Simulation summary

HSE03 predicts that Rh4Pt3Ir (R-3m) (under 3 GPa pressure) has a V/N of 14.1 Å³ per atom. HISS predicts that Ru2BaGeAs (I4mm) has a V/N of 20.7 Å³ per atom.